DFT results

At the DFT-r2SCAN level, Nb2Cu2GeSi (space group P4mm) shows a reflectance (450 nm) of 52 %, a reflectance (550 nm) of 49 %, a reflectance (633 nm) of 53 % and a reflectance (650 nm) of 53 %.

At the DFT-r2SCAN level, Ti2CuZn5 (space group I4/mmm) shows a magnetic moment of 0.2 μB/atom.

According to DFT-r2SCAN, ZrV4S8 (space group P63/mmc) has an electron effective mass of 3.30 m_e.

According to DFT-r2SCAN, Ni3Pt2Au (space group P4/mmm) has a mean interband ε2 from 800 to 2500 nm of 48.

According to r2SCAN+U+rVV10 shifted to the HSE06 gap, Cs2KCoCl6 (space group Immm) has a direct absorption at 589 nm of 0.00 per μm and an efficiency of an ideal solar cell 0.5 μm thick by direct absorption of 14.1 %.

According to r2SCAN+rVV10, C12H11I2N2ORh (space group P-1) has a field gradient Vzz (Rh) of 6.76 ×10²¹ V/m², a field gradient's asymmetry (Rh) of 0.10, a field gradient Vzz (O) of -0.97 ×10²¹ V/m², a field gradient's asymmetry (O) of 0.57, a quadrupole coupling size (O) of 0.601 MHz and a highest NQR line (O) of 0.171 MHz.

According to DFT-r2SCAN, ScMg2SnC (space group P4/mmm) has a colour CIELAB (L*) of 70, a colour CIELAB (a*) of 5, a colour CIELAB (b*) of 0.00 and a colour CIELAB (C*) of 5.

At the DFT-r2SCAN level, Y2CuSn4 (space group Amm2) shows a plasma frequency of 3.64 eV, a rms Fermi velocity of 6.66 ×10⁵ m/s, a resistivity times mean free path of 27.0 ×10⁻¹⁶ Ω m², a lowest plasma frequency of 2.40 eV, a highest plasma frequency of 4.18 eV and a resistivity times mean free path along best axis of 21.4 ×10⁻¹⁶ Ω m².